First-principles data

When the reaction GeH4(g) → GeH3* + H* (dissociative adsorption) at two top atoms that surface each other across a trough (bare Si and bare Si) on otherwise H-covered Si(110) (1.25 nm² cell) is calculated with transition-state theory on RPBE//r2SCAN+rVV10 (remark: r2SCAN+rVV10 missed its lab check on barriers; a barrierless path may exist; the saddle may be that of another motion), the log10 of the rate of crossing the barrier in s⁻¹ (from the gas at 1 Torr, per free site, 400 °C) is 0.2, the log10 of the rate of crossing the barrier in s⁻¹ (from the gas at 1 Torr, per free site, 600 °C) is 0.8, the log10 of the rate of crossing the barrier in s⁻¹ (from the gas at 1 Torr, per free site, 800 °C) is 1.3 and the log10 of the rate of crossing the barrier in s⁻¹ (from the gas at 1 Torr, per free site, 1000 °C) is 1.6.
When the reaction GaH(g) + H* → GaH2* (insertion in a surface bond) at a surface Ga atom on hydrogen-terminated GaN(0001) surface (H on 3 of every 4 surface atoms, 1.05 nm² slab cell) is calculated with transition-state theory on RPBE//r2SCAN+rVV10 (remark: not checked against measurements), the log10 of the rate of crossing the barrier in s⁻¹ (from the gas at 1 Torr, per free site, 900 °C) is 3.8, the log10 of the rate of crossing the barrier in s⁻¹ (from the gas at 1 Torr, per free site, 1100 °C) is 3.7, the log10 of the rate constant of crossing the barrier in s⁻¹ (from the adsorbed state, 700 °C) is 5.3, the log10 of the rate constant of crossing the barrier in s⁻¹ (from the adsorbed state, 900 °C) is 6.7 and the log10 of the rate constant of crossing the barrier in s⁻¹ (from the adsorbed state, 1100 °C) is 7.7.
When the reaction O-H* + BCl3 → O-BCl2* + HCl (first ligand exchange) on α-cristobalite SiO₂(101) with 4.9 Q3 silanols (single Si-OH) per nm² (surface supercell of 1.63 nm²) is calculated with transition-state theory on HSE06-D3(BJ)//r2SCAN+rVV10 (remark: r2SCAN+rVV10 missed its lab check on barriers; a lower path may exist; other bonds change too), the log10 of the rate of crossing the barrier in s⁻¹ (from the gas at 1 Torr, per free site, 100 °C) is 4.2, the log10 of the rate of crossing the barrier in s⁻¹ (from the gas at 1 Torr, per free site, 200 °C) is 3.4, the log10 of the rate of crossing the barrier in s⁻¹ (from the gas at 1 Torr, per free site, 300 °C) is 2.8 and the log10 of the rate of crossing the barrier in s⁻¹ (from the gas at 1 Torr, per free site, 400 °C) is 2.5.
When the etch step (*N)2(*NH)Si(OH) + H2O(g) → (*N)2Si(OH)2···*NH2 (H2O adding across the Si-N back bond (to *NH)) on β-Si₃N₄(0001) surface with 6.0 OH groups and 6.0 NH groups per nm² (in-plane cell area of 1.50 nm²) is calculated with transition-state theory on HSE06-D3(BJ)//r2SCAN+rVV10 with a CCSD(T) cluster correction (remark: r2SCAN+rVV10 missed its lab check on barriers; the surface is metastable, as it has a lower form), the log10 of the rate of crossing the barrier in s⁻¹ (from the gas at 1 Torr, per free site, 25 °C) is -26.0, the log10 of the rate of crossing the barrier in s⁻¹ (from the gas at 1 Torr, per free site, 250 °C) is -14.0, the log10 of the rate of crossing the barrier in s⁻¹ (from the gas at 1 Torr, per free site, 600 °C) is -7.5, the log10 of the rate constant of crossing the barrier in s⁻¹ (from the adsorbed state, 25 °C) is -23.5, the log10 of the rate constant of crossing the barrier in s⁻¹ (from the adsorbed state, 250 °C) is -8.1 and the log10 of the rate constant of crossing the barrier in s⁻¹ (from the adsorbed state, 600 °C) is 0.1.
We ran transition-state theory on r2SCAN+rVV10 on the etch step F2(g) → F (on a further Si) + F (on the site's own Si and its neighbour Ge), with the surface's Si-Ge parted (the first reaction of F2 near the Si-Si back bond of (*Ge)(*GeF)(*Si)SiF) on F/Si₀.₅Ge₀.₅(100)-(2×1) at a coverage of one F on each dimer atom (at a site with one Si that starts bonded to F at 1.59, Si at 2.35, Ge at 2.39 and Ge at 2.47 Å, 1.22 nm² cell) (remark: this method missed its lab check on barriers; another bond may react more easily; one random arrangement of the alloy; the saddle may be that of another motion) and found that its log10 of the rate of crossing the barrier in s⁻¹ (from the gas at 1 Torr, per free site, 250 °C) is 4.9 and its log10 of the rate of crossing the barrier in s⁻¹ (from the gas at 1 Torr, per free site, 600 °C) is 4.6.
We ran transition-state theory on HSE06-D3(BJ)//r2SCAN+rVV10 on the reaction Ge-H* + TiCl4 → Ge-TiCl3* + HCl (ligand exchange on a hydrogen-ended surface) on Ge(100)-(2×1), with one H on each dimer atom (1.28 nm² cell) (remark: not checked against measurements) and found that its log10 of the rate of crossing the barrier in s⁻¹ (from the gas at 1 Torr, per free site, 100 °C) is -7.1, its log10 of the rate of crossing the barrier in s⁻¹ (from the gas at 1 Torr, per free site, 200 °C) is -5.2, its log10 of the rate of crossing the barrier in s⁻¹ (from the gas at 1 Torr, per free site, 300 °C) is -3.9, its log10 of the rate of crossing the barrier in s⁻¹ (from the gas at 1 Torr, per free site, 400 °C) is -3.0, its log10 of the rate constant of crossing the barrier in s⁻¹ (from the adsorbed state, 100 °C) is -3.8 and its log10 of the rate constant of crossing the barrier in s⁻¹ (from the adsorbed state, 200 °C) is -0.3.
When the etch step (*C)3SiH + HCl(g) → (*C)3SiCl + H2(g) (HCl replacing H) on 4H-SiC(0001) surface with each topmost Si atom terminated by one H atom (in-plane cell area of 0.98 nm²) is calculated with transition-state theory on RPBE//r2SCAN+rVV10 (remark: r2SCAN+rVV10 missed its lab check on barriers; on the hexagonally stacked one of this polytype's two terraces), the log10 of the rate of crossing the barrier in s⁻¹ (from the gas at 1 Torr, per free site, 25 °C) is -30.8, the log10 of the rate of crossing the barrier in s⁻¹ (from the gas at 1 Torr, per free site, 250 °C) is -16.3 and the log10 of the rate of crossing the barrier in s⁻¹ (from the gas at 1 Torr, per free site, 600 °C) is -8.5.
When the reaction H2(g) + CH3* → H* + CH4(g) (exchange with a surface group; the molecule's H atom bonds to the surface group's C atom, and the rest of the molecule stays on the surface) at a surface Ga atom at the trench's edge on otherwise clean (001) surface of GaAs in the β2(2×4) structure (H on an adjacent As, 2.55 nm² surface cell) is calculated with transition-state theory on r2SCAN+rVV10 (remark: not checked against measurements), the log10 of the rate of crossing the barrier in s⁻¹ (from the gas at 1 Torr, per free site, 400 °C) is -12.3, the log10 of the rate of crossing the barrier in s⁻¹ (from the gas at 1 Torr, per free site, 550 °C) is -9.3 and the log10 of the rate of crossing the barrier in s⁻¹ (from the gas at 1 Torr, per free site, 700 °C) is -7.3.
When the ligand transfer O* + SF4 → O-SF3* + F*, which hands F to a top W atom (originally bonded to 5 O) on uncovered monoclinic WO₃ (001) (cell area 1.08 nm²) is calculated with transition-state theory on r2SCAN+rVV10 (remark: not checked against measurements; a higher saddle may lie on the way; a lower path may exist), the log10 of the rate of crossing the barrier in s⁻¹ (from the gas at 1 Torr, per free site, 150 °C) is -3.9, the log10 of the rate of crossing the barrier in s⁻¹ (from the gas at 1 Torr, per free site, 250 °C) is -3.1, the log10 of the rate of crossing the barrier in s⁻¹ (from the gas at 1 Torr, per free site, 350 °C) is -2.5, the log10 of the rate constant of crossing the barrier in s⁻¹ (from the adsorbed state, 150 °C) is -3.2, the log10 of the rate constant of crossing the barrier in s⁻¹ (from the adsorbed state, 250 °C) is -0.3 and the log10 of the rate constant of crossing the barrier in s⁻¹ (from the adsorbed state, 350 °C) is 1.7.
When the ligand transfer O* + COCl2 → O-COCl* + Cl*, which hands Cl to a top Mo atom (originally bonded to 6 O) on clean α-MoO₃(010) surface (cell area 1.29 nm²) is calculated with transition-state theory on RPBE//r2SCAN+rVV10 (remark: not checked against measurements; the slab may be too thin), the log10 of the rate of crossing the barrier in s⁻¹ (from the gas at 1 Torr, per free site, 150 °C) is -29.0, the log10 of the rate of crossing the barrier in s⁻¹ (from the gas at 1 Torr, per free site, 250 °C) is -23.3 and the log10 of the rate of crossing the barrier in s⁻¹ (from the gas at 1 Torr, per free site, 350 °C) is -19.3.
We ran transition-state theory on RPBE//r2SCAN+rVV10 on the reaction GaCH3(g) + H* → GaH(CH3)* (insertion in a surface bond) at a surface P atom on In₀.₅Ga₀.₅P(001)-(2×2), H-covered (1.28 nm² periodic cell with one H atom on every dimer) (remark: not checked against measurements; one random arrangement of the alloy) and found that its log10 of the rate of crossing the barrier in s⁻¹ (from the gas at 1 Torr, per free site, 400 °C) is -1.1, its log10 of the rate of crossing the barrier in s⁻¹ (from the gas at 1 Torr, per free site, 550 °C) is -0.5 and its log10 of the rate of crossing the barrier in s⁻¹ (from the gas at 1 Torr, per free site, 700 °C) is 0.0.
When the reaction Ga(CH3)3(g) → Ga(CH3)2* + CH3* (dissociative adsorption; Ga(CH3)2 goes to the As atom and CH3 to the In atom) at two bonded surface atoms (bare In and bare As) on clean (110) surface of InAs (surface supercell of 1.57 nm²) is calculated with transition-state theory on HSE06-D3(BJ)//r2SCAN+rVV10 (remark: r2SCAN+rVV10 missed its lab check on barriers), the log10 of the rate of crossing the barrier in s⁻¹ (from the gas at 1 Torr, per free site, 400 °C) is 4.6, the log10 of the rate of crossing the barrier in s⁻¹ (from the gas at 1 Torr, per free site, 550 °C) is 3.7, the log10 of the rate of crossing the barrier in s⁻¹ (from the gas at 1 Torr, per free site, 700 °C) is 3.1, the log10 of the rate constant of crossing the barrier in s⁻¹ (from the adsorbed state, 400 °C) is 9.3, the log10 of the rate constant of crossing the barrier in s⁻¹ (from the adsorbed state, 550 °C) is 9.9 and the log10 of the rate constant of crossing the barrier in s⁻¹ (from the adsorbed state, 700 °C) is 10.3.
We ran transition-state theory on HSE06-D3(BJ)//r2SCAN+rVV10 on the reaction SiH2Cl2(g) → SiHCl2* + H* (dissociative adsorption; SiHCl2 goes to the Sn atom and H to the Ge atom) at neighbouring atoms of two dimers in one row (bare Ge and bare Sn) on clean Ge(001)-2×1 (2.56 nm² cell) (remark: r2SCAN+rVV10 missed its lab check on barriers) and found that its log10 of the rate of crossing the barrier in s⁻¹ (from the gas at 1 Torr, per free site, 300 °C) is -0.2, its log10 of the rate of crossing the barrier in s⁻¹ (from the gas at 1 Torr, per free site, 400 °C) is 0.0, its log10 of the rate of crossing the barrier in s⁻¹ (from the gas at 1 Torr, per free site, 500 °C) is 0.2, its log10 of the rate constant of crossing the barrier in s⁻¹ (from the adsorbed state, 300 °C) is 6.0, its log10 of the rate constant of crossing the barrier in s⁻¹ (from the adsorbed state, 400 °C) is 6.8 and its log10 of the rate constant of crossing the barrier in s⁻¹ (from the adsorbed state, 500 °C) is 7.4.
When the reaction PH3(g) → PH2* + H* (dissociative adsorption; PH2 goes to the Si atom and H to the Sn atom) at the two atoms of one dimer (bare Si and bare Sn) on clean Si(001)-(2×1) (surface supercell of 2.36 nm²) is calculated with transition-state theory on rev-vdW-DF2//r2SCAN+rVV10 (remark: r2SCAN+rVV10 missed its lab check on barriers), the log10 of the rate of crossing the barrier in s⁻¹ (from the gas at 1 Torr, per free site, 400 °C) is 2.8, the log10 of the rate of crossing the barrier in s⁻¹ (from the gas at 1 Torr, per free site, 600 °C) is 2.7, the log10 of the rate of crossing the barrier in s⁻¹ (from the gas at 1 Torr, per free site, 800 °C) is 2.7, the log10 of the rate of crossing the barrier in s⁻¹ (from the gas at 1 Torr, per free site, 1000 °C) is 2.7, the log10 of the rate constant of crossing the barrier in s⁻¹ (from the adsorbed state, 400 °C) is 4.8 and the log10 of the rate constant of crossing the barrier in s⁻¹ (from the adsorbed state, 600 °C) is 6.6.